DFT results

ωB97X-D3(BJ) predicts that gaseous SiH3(hfac)⁻ (doublet, anion of: (hexafluoroacetylacetonato)silane) has a smallest ∠(H–Si–O) of 83 °, a maximum H-Si-O angle of 176 ° and an angle between two Si–O bonds of 90 °.